Simulation summary

According to r2SCAN+rVV10, Tl3BiF6 (space group R3) has a cell volume per atom of 19.6 Å^3/atom.

At the r2SCAN+rVV10 level, rhombohedral O3PbZr (space group R3c) shows a ρ of 8.04 g/cm3, a formation energy with respect to competing phases of 27 meV per atom and an E_coh of 6.29 eV per atom. Measurements on O3PbZr (Pbam) find a density of 8.3 g/cm³.

According to r2SCAN+U, monoclinic lithium cobalt manganese oxide (Li3CoMnO5) (space group C2/m) (remark: the magnetic order is undecided) has a maximum atomic magnetic moment μ_max of 2.61 μB, a magnetisation μ0M of 0.00 T and an E(lowest non-FM order) − E(FM) of 0.0 meV per magnetic atom.

According to r2SCAN, rhombohedral intermetallic Nb2V3Ga (space group R-3m) has a ρ of 7.52 g/cm3, a formation energy with respect to competing phases of 21 meV per atom, an E_coh of 5.14 eV per atom and a DOS at EF of 1.02 per eV per atom.

At the r2SCAN level, tetragonal cesium tantalum oxide (CsTaO3) (space group P4/nmm) shows a cell volume per atom of 18.8 Å^3/atom.

According to r2SCAN, cubic plutonium platinum germanide (PuPt4Ge12) (space group Im-3) has a maximum atomic magnetic moment μ_max of 5.19 μB, a magnetisation μ0M of 0.00 T, an abs((N_↑ − N_↓)/(N_↑ + N_↓)) at EF of 0.0 % and an E(lowest non-FM order) − E(FM) of -28 meV per magnetic atom.

At the r2SCAN level, tetragonal AsBaMgSb (space group P4/nmm) shows a ρ of 5.03 g/cm3, an E_coh of 3.33 eV per atom and a DOS at EF of 0.105 per eV per atom.

According to Boltzmann equation in PET-MAD, on a structure that the potential relaxed and DFT didn't, trigonal sodium copper rhodium oxide (NaCuRh2O4) (space group P-3m1) (temperature: 300) has a directionally averaged lattice contribution to the thermal conductivity at 300 K (MLFF + BTE) of 32.20 W/(m·K), a κL along the highest-κL direction (BTE, MLIP, 300 K) of 43.56 W/(m·K), a smallest eigenvalue of κ_lat (ML potential, phonon BTE, T = 300 K) of 9.47 W/(m·K), a lattice thermal conductivity anisotropy ratio κ_max/κ_min at 300 K (BTE, machine-learned potential) of 4.60, an average isotopically pure lattice thermal conductivity at 300 K (BTE, machine-learning potential) of 32.81 W/(m·K) and an avg. phonon linewidth/frequency (300 K, BTE, ML potential) of 1.0 %.

At the r2SCAN level, monoclinic C2IY2 (space group C2/c) shows a net magnetic moment μ of 0.00 μ_B/atom.

At the r2SCAN level, monoclinic B2O6Zn3 shows an electron density-of-states effective mass of 0.45 m_e, a m*e along the lightest axis of 0.44 m_e, an electron effective mass in the heaviest direction of 0.49 m_e, a splitting between the lowest and next conduction bands at the conduction band minimum of 1.65 eV, a valence-band DOS effective mass of 3.47 m_e and an effective hole mass mh* along the direction of smallest mass of 1.39 m_e.

At the HSE06 level, Nowotny–Juza AsLiZn shows a calculated Eg of 1.60 eV. When it is measured, the band gap is 1.5 eV (direct).

According to r2SCAN, monoclinic FI2KO5 (space group Pc) has a r2SCAN electronic dielectric constant of 3.23.